Simulation summary

According to r2SCAN meta-GGA, an In atom (with a share of the trapped electrons; neighbours O at 2.08, 2.22, 2.36 and 2.56 Å; nearest metal Zn at 3.11 Å; 2.16 Å from the defect) at interstitial H (charge -1; as a hydroxyl; nearest metals In at 2.2 Å, In at 2.5 Å, Zn at 2.5 Å, In at 2.9 Å and Zn at 3.2 Å) in amorphous In-Zn oxide (In:Zn = 2:1) (remark: not checked against measurements; a learned potential made the glass; it may ionize in a larger cell; metals trap two of the electrons, and in HSE06 such forms are almost never as stable as charge +1; without the cell's charged background, about 0.2 eV higher per unit of positive charge; with the core hole its sign may differ) has an In 1s BE shift (initial state only) vs. mean In BE of the defect-free film of 0.51 eV and an In 1s BE shift (initial state only, same atom, defective minus pristine) of 0.36 eV.

According to HSE06 on r²SCAN+rVV10 geometries, polar orthorhombic (Pca21) HfO2 with Er on 6.25% of the cation sites and compensating vacancies on 1.56% of the O sites ((001) film at 0% biaxial strain, one quasi-random Hf30Er2O63 cell, uniform polarization reversal with the polar and spacer layers swapping roles) (remark: not checked against measurements) has a ferroelectric switching barrier of 61.4 meV per formula unit.

According to r²SCAN on HSE06 geometries, a N vacancy defect neighboring a Be-on-Al substitution in AlN (charge -1, spin 1/2, about Cs symmetry, nucleus: N with 4 Al at 1.88 to 1.91 Å, 1.91 Å from the atom with the most spin, mean of 2 alike) (remark: in a test radical the isotropic part was over 25% off the all-electron value) has an a_iso(¹⁴N) of 15.6 MHz and a ¹⁴N anisotropic hyperfine constant b (A∥ = a + 2b) of 1.21 MHz.

At the r²SCAN on HSE06 geometries level, a Mg-on-Al substitution neighboring a Mg-on-Al substitution in sapphire (Al2O3) (charge +1, spin 3/2, about C1 symmetry, nucleus: O with 4 Al at 1.87 to 2.03 Å, 3.84 Å from the atom with the most spin) (remark: the ground state is unsure; in a test radical the isotropic part was over 25% off the all-electron value) shows a ¹⁷O Fermi contact term of -4.18 MHz and a ¹⁷O anisotropic HFCC A_aniso (A∥ = A_iso + 2A_aniso) of -5.24 MHz.

At the r²SCAN on HSE06 geometries level, a Sr-on-Zr substitution neighboring a Si-on-Zr substitution in baddeleyite (O2Zr) (charge -1, spin 1/2, about C1 symmetry, nucleus: Zr with 7 O at 2.07 to 2.28 Å, 2.17 Å from the atom with the most spin) (remark: this charge is never the stable one; the isotropic part is numerically unsure by about 3 MHz; the isotropic part lacks core polarization; in a test radical the isotropic part was over 25% off the all-electron value) shows an isotropic hyperfine parameter a for zirconium-91 of 6.40 MHz.

According to DD-PBE0 on HSE06 geometries, a Nb-on-Hf substitution neighboring a Lu-on-Hf substitution in monoclinic HfO2 (charge +1, spin 1/2, about C1 symmetry, nucleus: O with 3 Hf at 2.06 to 2.16 Å, 2.65 Å from the atom with the most spin) (remark: the sign means little, as η is near 1) has a ¹⁷O quadrupole coupling constant of 1.09 MHz.

According to ωB97M-V//ωB97X-D3(BJ), an intermediate formed when RuCl2(CO)3 undergoes gas-phase ligand exchange with Al(CH3)3 to yield Ru(CH3)Cl(CO)3 and Al(CH3)2Cl (S = 0, new bonds formed and old bonds not yet broken) (remark: not checked against measurements) has an enthalpy change from the free reactants at 298 K of -173.2 kJ mol⁻¹.

According to LAK on r²SCAN geometries, an O atom (bonded to 2 In and 1 Ga at 1.84 to 2.21 Å) in amorphous oxide with a metal composition of In:Ga:Zn = 2:3:1 (quenched, defect-free, sample ID 6) (remark: such values missed their lab check; a learned potential made the glass) has a nuclear quadrupole coupling constant C_Q of ¹⁷O of 5.26 MHz.

At the binary-encounter-Bethe (BEB) theory on G0W0 levels//ωB97X-D3(BJ) level, gaseous NbF5(py) (name: pentafluoro(pyridine)niobium) (remark: not checked against measurements) shows a total electron-impact ionization cross section Q_ion(12 eV) of 0.181 Å², a total electron-impact ionization cross section Q_ion(15 eV) of 1.14 Å², a total electron-impact ionization cross section Q_ion(20 eV) of 5.02 Å², a total electron-impact ionization cross section Q_ion(30 eV) of 11.9 Å², a total electron-impact ionization cross section Q_ion(50 eV) of 18.7 Å² and a total electron-impact ionization cross section Q_ion(70 eV) of 21.2 Å².

At the rev-vdW-DF2 level, Ir(C2H4)* → Ir* + C2H4* on Ir(111) with 5.8 preadsorbed N atoms per nm² (surface cell area 1.03 nm²) (remark: this method missed its lab check on clean surfaces' barriers; the surface itself rearranges; the clean surface was searched harder than the layer; only an estimate, as no saddle converged) shows a difference in gas-referenced transition-state energy between the covered and clean surfaces (covered − clean) of 1.44 eV.

At the DD-PBE0 on HSE06 geometries level, a N-on-O substitution neighboring a N-on-O substitution in cubic O3Y2 (charge +2, spin 1, about C2 symmetry, nucleus: O with 4 Y at 2.18 to 2.37 Å, 3.45 Å from the atom with the most spin, mean of 2 alike) shows a ¹⁷O Fermi contact term of -0.49 MHz, a ¹⁷O anisotropic HFCC A_aniso (A∥ = A_iso + 2A_aniso) of -0.66 MHz, a ¹⁷O quadrupole coupling constant of -1.10 MHz and a site spin magnetisation (Voronoi-cell integration) of 0.013 electrons.

At the HISS level, an O vacancy with added H and F near the interface of SiO2 on the polar faces of 4H-SiC (0.9 Å inside the amorphous SiO2 layer from interface 1, which it forms with the Si face ((0001)) of 4H-SiC) (remark: one site in one model; a metastable level in HSE06; the same calculation in HSE06 missed its lab check) shows a +2/+1 CTL referenced to the 4H-SiC VBM of 2.68 eV.